DFT results

r²SCAN gives ScB3N4 (Pm) (remark: doubtful) a mean electronic relative permittivity of 6.354 and a long-wavelength refractive index (mean over directions) of 2.521.

LDA gives Ca3CdO4 (Pmmm) (-1.5% biaxial strain in the (001) plane) a mean electronic relative permittivity of 4.366 and a long-wavelength refractive index (mean over directions) of 2.090.

PBEsol predicts that ordered Ga₂Se₂.₅S₀.₅ (Cm) (remark: doubtful) has a mean electronic relative permittivity of 6.690 and a long-wavelength refractive index (mean over directions) of 2.587.

r2SCAN+D3(BJ) gives Li₂Sr₂AsPO₈ (Amm2) a mean electronic relative permittivity of 2.705 and a long-wavelength refractive index (mean over directions) of 1.645.

PBEsol predicts that PGaSO₆ (P312) (remark: doubtful) has a mean electronic relative permittivity of 7.484 and a long-wavelength refractive index (mean over directions) of 2.736.

PBEsol predicts that Si₂Se₂SO (C2) has a mean electronic relative permittivity of 5.228 and a long-wavelength refractive index (mean over directions) of 2.287.

PBEsol gives InIrZrMg (F4̄3m) (uniaxially strained by +3% along [110]) (remark: doubtful) a mean electronic relative permittivity of 20.81 and a long-wavelength refractive index (mean over directions) of 4.562.

r²SCAN gives Mg₃SSeTe (Cm) a mean electronic relative permittivity of 4.418 and a long-wavelength refractive index (mean over directions) of 2.102.